Simulation summary

With PBE+U, we obtain for monoclinic Cr$_4$O$_9$Pb (space group No. 13) a magnetic moment of 0.71 μB per atom.
In the lab, AsIn (F-43m) shows a bulk modulus of 58 GPa (300 K). With DFT (r2SCAN), we obtain for cubic AsIn (space group No. 205) a bulk modulus of 56 GPa.